[r2SCAN meta-GGA] Ti2TlC MAX phase: shear modulus G = 97 GPa, elastic modulus = 234 GPa
[r2SCAN+D4] Bi3AsS3 (P21/m): E_form = -0.27 eV/atom
[r2SCAN meta-GGA] HfNbB2 (Amm2, #38): E_form = -0.82 eV/atom
[r2SCAN with independent particles and HSE06's gap, where absorption reaches 1 per μm] Bi3AsSe3 (P21/m, #11): optical absorption edge taken at α = 1 μm⁻¹ = 0.92 eV